CrAgSe2(11-20) surface in R3m, 7.5 Å slab by DFT-PBE => work function 4.8 eV
WNbS3Se in C2/m, 2D slab, number of layers: 1 by PBE+D3(BJ) (remark: doubtful) => work function 5.6 eV
CoTe in P63/mmc, (10-10) surface, 13.3 Å film by DFT-PBE => work function 4.3 eV
NiCoSi4(1 0 1) surface in P4/mmm, 9.2 Å slab by DFT (LDA) => work function 5.1 eV
Al3Nb, film, in (100) orientation,, ~8 Å thick by DFT-PBEsol => work function 4.4 eV
rock-salt ZrN in Fm-3m, (001) surface, 20.5 Å film by DFT-PBEsol => work function 2.3 eV [experimental value: ZrN (Fm-3m): work function 3.9 eV]
IrRu(0 0 1) surface in Pmmn, 14.2 Å slab by rev-vdW-DF2 => work function 5.1 eV
TaHfSe2Te2 in Pm, 2D slab, thickness of 2 layers by DFT (LDA) (remark: doubtful) => work function 5.1 eV
NbTaP2(0 1 0) surface in Pc, 18.7 Å slab by DFT-r2SCAN => work function 3.8 eV
Co, (0001) film, about 12 Å thick, with Pd for the outermost Co by DFT-PBE => work function 5.0 eV
TiHfCSi(0 1 0) surface in Pmc21, 14.4 Å slab by DFT-r2SCAN => work function 4.0 eV
PtHfS2Te2, 2D slab by rev-vdW-DF2 (remark: doubtful) => work function 4.7 eV
Ti2SiGe in C2/m, (100) surface, 4.4 Å film by DFT-PBEsol => work function 3.7 eV
NbWCN in Cm, (010) surface, 7.3 Å film by DFT (LDA) => work function 4.5 eV
W2S3Te in Pmn21, 2D slab, thickness of 4 layers by PBE+D3(BJ) (remark: doubtful) => work function 5.6 eV
NbTa3TiC5(0 1 0) surface in Imm2, 6.7 Å slab by DFT (LDA) => work function 3.7 eV
MoTiN2(10-10) surface in P-3m1, 9.9 Å slab by vdW-DF-cx => work function 4.1 eV
ZrTa2C3 in P-3m1, (10-10) surface, 11.0 Å film by DFT-PBEsol => work function 4.5 eV
ZrHf, film, in (11-20) orientation,, thickness ~8 Å, Al replacing the outermost Hf atoms by DFT-PBEsol => work function 3.6 eV
Co3Fe(1 1 0) surface in Pmmm, 8.0 Å slab by DFT-PBEsol => work function 5.2 eV
Li2AgSn2 in I41/amd, (001) surface, 9.9 Å film by DFT-PBEsol => work function 4.0 eV
RuB2 in Pmmn, (100) surface, 7.1 Å film by DFT-PBEsol => work function 5.0 eV
Nb(1 1 1) surface in Im-3m, 5.7 Å slab by DFT-PBEsol => work function 3.7 eV [experimental value: work function 4.36 eV (bcc, single crystal, (111) face)]
MgAg3 in I4/mmm, (100) surface, 4.1 Å film by DFT-r2SCAN => work function 4.1 eV
TaS2, neutral S-on-Ta antisite in a sheet, 36-atom cell by optB88-vdW => work function 5.3 eV
AlCo, film, in (100) orientation,, ca. 8 Å thick, in the ordered crystal's own setting, outermost Al sites occupied by Ga by DFT (LDA) => work function 4.8 eV
Cu2La(10-11) surface in P6/mmm, 10.5 Å slab by PBE+D3(BJ) => work function 2.6 eV
AlCuCo(1 0 0) surface in I4mm, 5.7 Å slab by DFT-PBE => work function 4.5 eV
Hf2Au, (001) film, about 12 Å thick, with Mn for the outermost Hf by DFT-PBE => work function 3.5 eV
CuTi, film, in (100) orientation,, ~8 Å thick by DFT (LDA) => work function 3.8 eV
PtSeTe in P-3m1, (10-10) surface, 6.8 Å film by DFT-PBEsol => work function 5.0 eV
Bi2Th(1 0 0) surface in P4/nmm, 4.5 Å slab by DFT-r2SCAN => work function 4.8 eV